Calculated properties

Crystal  System  Functional  Remark  Initial-state Zn 1s binding-energy shift (relative to its element's mean in the defect-free film) [eV]  Initial-state Zn 1s binding-energy shift (relative to the same atom without the defect) [eV]
low-density amorphous InGaZnO₄ (5.53 g/cm³)  Zn atom (with a share of the trapped electrons; neighbours O at 1.91 and 2.03 Å; nearest metal Ga at 2.50 Å; 1.75 Å from the defect) at an O vacancy (charge 0; the missing O was bonded to 1 Ga and 3 Zn; nearest metals Zn at 1.7 Å, Ga at 1.8 Å, Zn at 2.2 Å, Zn at 3.3 Å and Zn at 3.5 Å)  r2SCAN meta-GGA  not checked against measurements; a learned potential made the glass; with the core hole its sign may differ  0.95  0.51